Computed values

| compound | space group | case | method | remark | electron effective mass [m₀] | expt. |
|---|---|---|---|---|---|---|
| BaPbHf2O6 (barium lead hafnium oxide) | P4/mmm | - | mBJ | - | 0.78 | - |
| ordered HfS1.5Se0.5 | P-3m1 | - | PBE+D3(BJ) | - | 0.54 | - |
| YInS2Cl2 | - | sheet | DFT (PBEsol) | - | 0.59 | - |
| PtS2Se2Sn | - | nanosheet | GLLB-SC | - | 0.50 | - |
| N2PbSi | P3m1 | +1% (0001) biaxial strain | DFT-LDA | doubtful | 0.63 | - |
| HInO2 | Pmn21 | - | DFT (PBEsol) | - | 0.23 | - |
| BaGe2MgO8Sr2 | P-3m1 | -4.5% (0001) biaxial strain | PBE+D3(BJ) | - | 0.39 | - |
| NaAg4Br5 (sodium silver bromide) | C2/m | biaxially strained by +2.4% in the (001) plane, cell otherwise fixed | WC | - | 0.21 | - |
| ordered W0.5Mo0.5Te0.5Se1.5 | P1 | +1% [001] uniaxial strain | optB88-vdW | - | 0.64 | - |
| KCu7O4 (potassium copper oxide) | C2/m | - | PBE+D4 | - | 1.14 | - |
| Zr3Sn3N8 (zirconium tin nitride) | R-3m | - | vdW-DF-cx | - | 0.52 | - |
| ordered ZnS0.5Se0.5 | Cm | +1.8% [001]/[010] shear strain | DFT-LDA | doubtful: the differences between the cells may be largely numerical noise or rounding | 0.13 | - |
| PbSb2O6-type strontium metaantimonate | P-31m | - | DFT (PBEsol) | - | 0.40 | - |
| HfSnS4 (hafnium tin sulfide) | I2_12_12_1 | - | r2SCAN meta-GGA | - | 0.34 | - |
| ordered LiTa0.5Nb0.5O3 | R3 | - | DFT (PBE) | doubtful | 1.25 | - |
| wurtzite zinc(II) selenide | - | -0.75% (0001) biaxial strain | DFT (PBEsol) | - | 0.10 | unstrained ZnSe (F-43m): electron mass 0.16 m_e (zone-centre band edge, estimated for 0 K) |
| Sr3AlAs3 (strontium aluminum arsenide) | Cmce | -1.5% [100] uniaxial strain | DFT (PBE) | - | 0.51 | - |
| MgZn2O3 | P3m1 | - | PBEsol+D3(BJ) | - | 0.24 | - |
| LuGaO3 (lutetium gallium oxide) | R3c | - | DFT-LDA | - | 0.38 | - |
| ordered AlAs0.75Sb0.25 | R3m | +1.2% (10-10) biaxial strain | DFT-LDA | doubtful | 0.09 | - |
| chalcopyrite magnesium silicon nitride | - | - | DFT-LDA | - | 0.42 | - |
| Sc2LaAlO6 (scandium lanthanum aluminum oxide) | R3 | - | MS2 | doubtful | 4.65 | - |
| ordered Ba0.5Sr0.5O | R-3m | -4.5% (0001) biaxial strain | r2SCAN meta-GGA | - | 0.51 | - |
| Cs2Se3 (cesium selenide) | Cmc2_1 | - | r2SCAN meta-GGA | - | 0.53 | - |
| magnesium orthogermanate | P-3m1 | biaxially strained by +1% in the (0001) plane, cell otherwise fixed | DFT (PBE) | - | 0.37 | - |
| ordered Hf0.75Ti0.25S2 | P2/m | +1.5% (001) biaxial strain | PBE+D3(BJ) | doubtful | 0.66 | - |
| KLaZr2O6 | I-42m | - | DFT (PBEsol) | - | 3.17 | - |
| Al2BGaN4 | P3m1 | - | DFT (PBE) | - | 0.33 | - |
| CdSnO2 (cadmium tin oxide) | P4mm | in the MgSnO2 lattice | PBE+D3(BJ) | - | 0.33 | - |
| ordered Ba0.5Sr0.5HfO3 | P4/mmm | +1.6% (110) biaxial strain | DFT (PBE) | - | 0.46 | - |
| Au2BiGaO4 | P-3m1 | - | DFT (PBEsol) | doubtful: the gap is so narrow that the bands may be inverted | 0.45 | - |
| GaZnInO4 (gallium zinc indium oxide) | R3m | - | DFT (PBEsol) | - | 0.19 | GaZnInO4 (amorphous): electron mass 0.34 m_e |